crystal  space group  system  functional  result
Zn2MnGeO6  R3  -  r2SCAN+U  maximum on-site magnetic moment 2.63 Bohr magnetons; volume magnetization μ0M 0.36 T; magnetic energy difference ΔE = E_other − EFM (lowest-energy other order) 1 meV per magnetic atom
MgZn3Te4  I-42m  -  r2SCAN  bulk elastic modulus 46 GPa
AgIn₄GaSe₈  P4̄2m, No. 111  -  r2SCAN+rVV10  formation enthalpy -0.62 eV per atom
Fe₃Ir  Fm3̄m, No. 225  -  r2SCAN  average energy of a set of vacancies 1.85 eV
η-Ta2N3  Pnma  (201) surface  PBEsol  γ_surf 2.21 J/m2
Be15SnSe8S8  Fmm2  -  DD-RSH-CAM with spin-orbit coupling  calculated VBM–CBM gap 1.58 eV
La₅Nb₂O₁₂  C2/m, No. 12  -  r2SCAN  ρ 5.99 g/cc; formation energy ΔEcp relative to the most competing phases 13 meV/atom; cohesive energy per atom 7.03 eV per atom
MgIn₂Te₄  I4̄, No. 82  face: (1 0 2)  a search for surface states (r2SCAN+rVV10)  calculated energy range of the band gap covered by surface states 0.46 eV; calculated extent of occupied surface states into the band gap 0.46 eV; calculated in-gap extent of unoccupied surface states below the bulk CBM 0.00 eV